DFT results

| crystal | space group | case | method | remark | result |
|---|---|---|---|---|---|
| β-gallium oxide | C2/m, monoclinic | niobium at the gallium position, octahedrally coordinated Ga site, +1 charge state, 1 unpaired electron, free-carrier scattering excluded, defect density 1×10²⁰ /cm³ | r2SCAN + T-matrix and Boltzmann transport | this method missed its lab check on dopants that give free carriers; leaves out scattering by the defect's spin or reorientation | mean phonon-defect scattering rate from the mass change alone (1.5 THz) 0.052 ns⁻¹; mean phonon-defect scattering rate from the mass change alone (2 THz) 0.21 ns⁻¹; mean phonon-defect scattering rate from the mass change alone (3 THz) 1.4 ns⁻¹; mean phonon-defect scattering rate from the mass change alone (4 THz) 8.2 ns⁻¹; mean phonon-defect scattering rate from the mass change alone (6 THz) 6.0 ns⁻¹ |
| indium gallium zinc oxide | R3m, rhombohedral | tungsten at the gallium position, ordered model, q = +3, n_def = 1×10²⁰ cm⁻³, without phonon-carrier scattering | r2SCAN + T-matrix and Boltzmann transport | this method missed its lab check on dopants that give free carriers; the real, disordered material conducts heat much less well | mean phonon-defect scattering rate from the mass change alone (1 THz) 0.30 ns⁻¹; mean phonon-defect scattering rate from the mass change alone (1.5 THz) 2.1 ns⁻¹ |